Calculated properties

compound, space group, system, functional, remark, result
CdSnF6, R-3, "Cd vacancy, in the growth that favours it most", r2SCAN with HSE06 band edges, further charges may be stable, formation energy at the VBM for charge state -1 5.06 eV; formation energy at the VBM for charge state -2 8.63 eV
CuDy2O14S2Te2(011) surface, P-1, "a half layer of O termination above a half layer of S2O2, O, a half layer of O and Dy", r²SCAN, 4f moments left out, magnetic moment within the atomic spheres of the uppermost Cu atoms 0.67 Bohr magnetons